DFT results

At the HSE12 level, the (100) surface of AgCd2GaS4 [I-42m] (14.4 Å film) shows an electron affinity of 4.76 eV.

At the PBEsol level, a slab model of the (110) surface of indium gallium arsenide InGaAs2 (about 8 Å thick, with antimony in place of the outermost arsenic) shows an electron affinity of 3.87 eV.

According to HISS, the (001) low-temperature orthorhombic NaCN surface [No. 59] (d_slab = 9.7 Å) has an electron affinity of 1.78 eV.

According to r²SCAN, a slab model of the (110) surface of In2PSb (roughly 9 angstroms thick) has an electron affinity of 3.76 eV.

According to r²SCAN+D3(BJ), the (010) surface of Cu2GeO3 [Cc] (15.9 Å film) (remark: doubtful: the cells may differ in a second way, such as a distortion that only some of them made, so their differences needn't come from the stated change) has an electron affinity of 5.39 eV.

At the HISS level, the (100) tetragonal ZnIn2GeN4 surface [No. 121] (d_slab = 4.8 Å) shows an electron affinity of 6.33 eV.

According to LDA, a neutral tellurium vacancy defect (VTe) (site 2 of 4) in a sheet of WMo3Se4Te4 (72-atom simulation cell) (remark: doubtful) has an electron affinity of 4.76 eV.

According to r²SCAN, Bi substituting for S in a sheet of SnSSe (1 in 12) (remark: doubtful) has an electron affinity of 5.60 eV.

At the SCAN+rVV10 level, the (100) surface of RuNbO4 [P-421m] (9.6 Å film) shows an electron affinity of 6.40 eV.

At the LDA level, the (010) orthorhombic Cd4ZnS4Se surface [No. 44] (d_slab = 8.1 Å) shows an electron affinity of 4.47 eV.

At the WC level, the (110) surface of Ba4Bi2S [C2/m] (8.9 Å film) shows an electron affinity of 2.14 eV.

According to r²SCAN, the (010) orthorhombic silver indium selenide AgInSe2 surface [No. 33] (d_slab = 8.5 Å) has an electron affinity of 4.41 eV.